{"compound": "La2Ag4PbGa", "space_group": "R-3m", "method": "PW91", "D(E) averaged from about 0.2 eV below to about 0.2 eV above E_F [states/eV per atom]": 0.298}
{"compound": "vanadium molybdenum chloride VMoCl4", "space_group": "No. 10", "method": "rev-vdW-DF2", "D(E) averaged from about 0.2 eV below to about 0.2 eV above E_F [states/eV per atom]": 0.388, "spin polarization around the Fermi energy [%]": 54.40, "highest spin moment of any atom [μ_B]": 1.978}